Calculated properties

CaGa3Al (I4mm), neutral V_Ca, simulation box of 25 atoms / MS1 / average DOS within approximately ±0.4 eV of the Fermi level: 0.277 states/eV per atom
Y2Pd5Cu5 (Pmmm), Zr_Y (18-fold site), 1 in every 4 substituted / HSE (remark: doubtful: it includes the strain energy of another functional's geometry) / substitutional energy: 1.56 eV
GdCuOSe (P4/nmm) / GGA-PBEsol / net magnetization: 1.75 μB per atom
Fe4Zn3, thin film exposing the (001) face, ~10 Å thick ({100} of the parent cubic lattice) / LDA / E_vac − E_F: 4.10 eV